formula; system; method; remark; log10 of the rate of crossing the barrier in s⁻¹ (from the gas at 1 Torr, per free site, 25 °C); log10 of the rate of crossing the barrier in s⁻¹ (from the gas at 1 Torr, per free site, 250 °C); log10 of the rate of crossing the barrier in s⁻¹ (from the gas at 1 Torr, per free site, 600 °C)
β-phase Si₃N₄ (0001) surface functionalized with NH₂ at 6.0 groups/nm² and NH at 6.0 groups/nm²; "etch step (*N)2SiF2 + COF2(g) → (*N)SiF3 + *N(COF) (COF2 breaking the Si-N back bond; once the site has reacted with 1 HF; the site also has a dative bond to *NH2), in-plane cell area of 1.50 nm²"; transition-state theory on RPBE//r2SCAN+rVV10; r2SCAN+rVV10 missed its lab check on barriers; -32.5; -18.6; -11.0